First-principles data

compound & symmetry & theory & result \\
\hline
Pd3GaSb & P2_1/m, #11 & r²SCAN & D(E_F) with spin-orbit interaction 0.31 per eV per atom \\
V4Mo2Ru3 & P-3m1, #164 & r²SCAN & hyperbolic window width 0.00 eV; interband ε_2 averaged over 800–2500 nm 68 \\
Cu3(TeO3)2Br2 & C2/m, #12 & r2SCAN+U+rVV10 & E_form -0.90 eV per atom \\
Cu3Au12In & P4/mmm, #123 & r²SCAN & imaginary dielectric function ε_2 (interband only) at 0.5 eV 102; imaginary dielectric function ε_2 (interband only) at 0.75 eV 35; imaginary dielectric function ε_2 (interband only) at 1 eV 14; imaginary dielectric function ε_2 (interband only) at 1.25 eV 7.1; imaginary dielectric function ε_2 (interband only) at 1.5 eV 4.2; imaginary dielectric function ε_2 (interband only) at 2 eV 4.0 \\